Calculations on rhombohedral Ca3GaN3 (R3m) with r²SCAN yield a m* of holes parallel to the (001) plane of 7.3 m0 and a hole eff. mass (c direction) of 2.7 m0.
With r2SCAN+U, we obtain for trigonal MnO2Ra (P3_121) a m* of holes parallel to the (001) plane of 6.9 m0 and a hole eff. mass (c direction) of 20 m0.
Calculations on hexagonal Mn3O8Sn (P6_3mc) with r2SCAN+U yield a m* of holes parallel to the (001) plane of 6.1 m0 and a hole eff. mass (c direction) of 11 m0.
With r²SCAN, we obtain for triclinic Ga3N3OZn (P1) a hole effective mass mh* at 26° from [010] of 0.86 m0, a mh at 26° to the (100) plane normal of 1.4 m0 and a hole eff. mass (c direction) of 27 m0.
With r2SCAN+U, we obtain for orthorhombic CrCs2F5ORb (Fmm2) a m*h,b of 5.5 m0 and an a-axis hole effective mass of 7.0 m0.
With r²SCAN, we obtain for α-CN2Sr (Pnma) a hole eff. mass (c direction) of 0.89 m0, a m*h,b of 1.3 m0 and an a-axis hole effective mass of 38 m0.
Calculations on LiGdO2 (P21/c) with r²SCAN yield a mh at 18° to the (100) plane normal of 1.8 m0, a m*h,b of 2.7 m0 and a hole eff. mass (18° from c) of 22 m0.
Calculations on monoclinic As2BCsRb2 (C2/c) with r2SCAN+rVV10 yield a hole effective mass at 16° from the a axis of 1.2 m0, a hole effective mass at 16 degrees from the direction perpendicular to the ab plane of 1.8 m0 and a m*h,b of 3.4 m0.